| crystal | space group | system | observed | theory | remark | result |
|---|---|---|---|---|---|---|
| Hf4AlC2Te | #187 | (11-20) face, thickness t = 8.4 Å | - | PBEsol | - | work function 3.63 eV |
| YGeS | #129 | (101) face, thickness t = 10.3 Å | - | PBEsol | doubtful | density of states within about 0.2 eV of the Fermi level 0.201 states/eV per atom |
| monoclinic Ga2S3 | #9 | - | band gap = 3.4 eV | DSH | - | calculated widest gap near the Fermi level 3.529 eV; calculated gap between filled and empty levels 3.529 eV |
| Zr4IrGa | #124 | neutral antisite zirconium on the iridium sublattice, 24-atom supercell | - | r2SCAN | - | mean outward shift of the defect site's first shell of neighbours 0.090 Å; largest shift of a host atom 0.110 Å |
| PbSnS2 | P21/c | sheet, 2 layers | - | BEEF-vdW | - | electron affinity 3.26 eV |
| TaNbC | #156 | (11-20) face, thickness t = 4.7 Å | - | r2SCAN | - | surface energy 3.37 J/m² |
| Ti2AgAl3 | P3m1 | (11-20) surface, 5.8 Å film | - | r2SCAN | - | density of states within about 0.2 eV of the Fermi level 0.749 states/eV per atom |
| SrScAgTe3 | #11 | (100) face, thickness t = 16.2 Å | - | PBEsol | - | ionization energy 5.03 eV |
| Y8P3Te4Se | #166 | lutetium-on-yttrium substitution (next to 3 P and 3 Te), on 1 of 16 sublattice sites | - | PBEsol | - | substitution energy 0.34 eV |
| AgSbS2 | Pnma | (100) surface, 6.2 Å film | - | optPBE-vdW | - | electron affinity 5.26 eV |
| Mn3ZnC2 | #194 | nickel-on-manganese substitution (3-fold site), on 1 of 24 sublattice sites | - | PBEsol | - | density of states within about 0.4 eV of the Fermi level 0.580 states/eV per atom; spin polarisation near the Fermi level -12.81 %; net spin moment of the cell 39.45 μB; largest spin moment on one atom 1.912 μB |
| ordered Cu2Zn0.5Hg0.5GeSSe3 | #8 | - | - | LDA | doubtful: it includes the strain energy of another functional's geometry | formation energy -0.32 eV per atom |
| CsLiTlBi | #160 | (11-20) face, thickness t = 9.8 Å | - | HSE06 | - | calculated band gap 0.84 eV |
| TiCoGa2 | Cmcm | - | - | MACE-MPA-0 (machine-learned potential) | without LO-TO splitting | highest zone-center phonon 255 cm⁻¹ |
| Sr2ZnPAs | #36 | (110) face, thickness t = 4.1 Å | - | PBEsol | - | surface energy 0.73 J/m² |
| MgTaRh2 | #123 | hafnium-on-tantalum substitution, on 1 of 8 sublattice sites | - | r2SCAN | - | density of states within about 0.4 eV of the Fermi level 0.679 states/eV per atom |
| V3Mo3B4 | C2 | Cr substituting for V (6-fold site), 1 in 9 | - | HSE03 | - | density of states within about 0.4 eV of the Fermi level 0.366 states/eV per atom |
| SrCd2 | #74 | (110) face, thickness t = 4.3 Å | - | r2SCAN | - | work function 2.88 eV |
| ScHf2Ga9 | #123 | neutral scandium vacancy, supercell size: 48 atoms, reference: pure elements | - | r²SCAN+D3(BJ)-ATM | - | formation energy 2.29 eV |
| Ba4Rh2Ag | #122 | gold-on-silver substitution, on 1 of 4 sublattice sites | - | r2SCAN | - | density of states within about 0.4 eV of the Fermi level 0.487 states/eV per atom |
| BaCaTiSe4 | P21/m | - | - | r2SCAN | - | electron effective mass 1.33 electron masses |
| Pt5Al | #123 | neutral aluminum vacancy, 54-atom supercell, Al-rich conditions | - | HSE06 | doubtful: it includes the strain energy of another functional's geometry | formation energy 2.87 eV |
| TaRuGe | #187 | (11-20) face, thickness t = 10.6 Å | - | HSE06 | - | work function 4.52 eV |
| TiHf2PtSe8 | P2/m | - | - | HSE06+D3(BJ) | - | calculated band gap 0.55 eV |
| ZrIrP | #157 | ruthenium-on-iridium substitution, on 1 of 9 sublattice sites | - | PBEsol | - | density of states within about 0.4 eV of the Fermi level 0.537 states/eV per atom |
| IrPS3Se | #12 | - | - | rev-vdW-DF2 | - | hole mass (harmonic mean over directions) 1.115 m_e |
| VSe | #63 | platinum-on-vanadium substitution, on 1 of 16 sublattice sites | - | r²SCAN+D3(BJ) | doubtful | net spin moment of the cell 5 μB; largest spin moment on one atom 2.564 μB |
| LiLa2TaO6 | #148 | (11-20) face, thickness t = 5.7 Å | - | HSE06 | - | ionization energy 6.71 eV |
| KBiSTe | R3m | Se substituting for Te, 1 in 7 | - | r²SCAN+D4 | - | calculated widest gap near the Fermi level 1.730 eV; calculated gap between filled and empty levels 1.730 eV |
| B1 ScAs | - | (001) face, thickness t = 10.8 Å | - | SOGGA | - | surface energy 0.83 J/m² |
| wolframite-type ScTaO4 | P2/c | Pt substituting for Sc, 1 in 4 | - | r²SCAN+rVV10 | - | substitution energy 10.05 eV |
| Sc5Ir3 | #193 | neutral antisite scandium on the iridium sublattice, 32-atom supercell, Sc-rich conditions | - | HSE06 | doubtful: it includes the strain energy of another functional's geometry | formation energy 1.12 eV |